DFT results

We ran r²SCAN ΔSCF on r²SCAN+rVV10 geometries on a surface Hf atom (bonded to 5 O, and to Cl of the adsorbate; 0.9 Å below the adsorbate-free surface's top heavy atom) beside intact adsorbed TaCl5 on pristine (001) facet of m-HfO2 (θ = 0.95 nm⁻²) (remark: its lab check passed, but had no case like this; the surface is metastable, as it has a lower form; at best metastable, as a reacted form is lower; less sure for a transition metal in a compound) and found that its ΔE_B(Hf 4f7/2) relative to the substrate line is -0.09 eV, its Hf 4f7/2 XPS shift due to initial-state effects, measured from the substrate's own peak is -0.19 eV and its final-state contribution to the Hf 4f7/2 core-level shift relative to the substrate peak is 0.10 eV.